First-principles data

TaWCo6 (P-6m2) (+2.4% uniaxial strain along [11-20]) was studied in PBEsol, where its cell length c equals 4.057 angstrom, its calculated density equals 12.95 g cm⁻³, its average nearest-neighbor distance equals 2.463 angstrom, its d_min(Co–first shell) equals 2.413 angstrom, its maximum first-shell Co–neighbour separation r_max equals 2.761 angstrom and its average transverse strain equals -0.653 %.

Within r2SCAN, MoRu (Amm2) is found to have a DOS near EF (about ±0.2 eV) of 1.030 states/eV per atom.